Calculated properties

## Fe5In in P-3m1
HSE06 hybrid DFT results
minimum optical phonon frequency ω_min at the Γ point (imaginary modes negative): 118.3 cm⁻¹

## CoCuPd8 in Cmmm
PET-OMat-S (machine-learned potential) results
minimum optical phonon frequency ω_min at the Γ point (imaginary modes negative): 83.39 cm⁻¹

## MnPt5Fe2 in I4/mmm
DFT (PBEsol) results
remark: not the ground state
minimum optical phonon frequency ω_min at the Γ point (imaginary modes negative): 72.68 cm⁻¹

## Ti4RuAg in P4/mmm
PET-OMat-S (machine-learned potential) results
minimum optical phonon frequency ω_min at the Γ point (imaginary modes negative): 87.41 cm⁻¹